First-principles data

Compound  System  Functional  Remark  Lattice thermal conductivity perpendicular to the c axis at room temperature [W m-1 K-1]  c-axis lattice thermal conductivity κ_L at room temperature [W m-1 K-1]
4H-SiC  Hf_Si defect, 4H polytype, quasi-cubic (k) Si site, neutral, 1e20 defects/cm³  HSE06 (partly with r2SCAN force constants) + T-matrix and Boltzmann transport  the same calculation in r2SCAN missed its lab check; from a small supercell, whose images affect the defect strongly  146  126